We ran HISS on O vacancy with 2 added H atoms near the monoclinic HfO2(001)/amorphous SiO2 interface (located in the monoclinic-phase HfO2, 2.5 Å off interface #1) (remark: one site in one model; a metastable level in HSE06; the same calculation in HSE06 missed its lab check) and found that its transition level above valence band of monoclinic HfO2 (+2/+1) is 5.10 eV, its transition level above valence band of monoclinic HfO2 (+1/0) is 3.47 eV, its transition level above valence band of monoclinic HfO2 (0/-1) is 6.00 eV and its transition level above valence band of monoclinic HfO2 (-1/-2) is 5.85 eV.